- Fr5AgSb2 [R-3m], Sn substituting for Sb, 1 in 8: rSCAN total spin moment per cell 1 μ_B, largest on-site spin moment 0.340 μ_B